N substituting for O near the a-Al2O3/a-InGa3Zn2O8 interface, mixed Ga/In/Zn coordination (1/2/1), 6.3 Å inside a-InGa3Zn2O8 from interface 1 / TASK (remark: one site in one model; a metastable level in HSE06; includes a wider rearrangement of the stack; not converged with the cell's size; its depth differs with its charge; the same calculation in HSE06 missed its lab check) / thermodynamic charge-state transition energy (+2/+1) measured from the valence band top of amorphous InGa3Zn2O8 1.44 eV
substitutional carbon (C_O) with additional hydrogen near the a-HfO2/a-InGa3Zn2O8 heterointerface, 0.1 Å into the a-HfO2 from interface 1 / HSE06 hybrid DFT (remark: one site in one model; a metastable level; the glass itself may hold the carrier; the passivant doesn't stay bonded at the defect; includes a wider rearrangement of the stack; its depth differs with its charge; this method missed its lab check) / thermodynamic charge-state transition energy (+4/+3) measured from the valence band top of amorphous InGa3Zn2O8 2.60 eV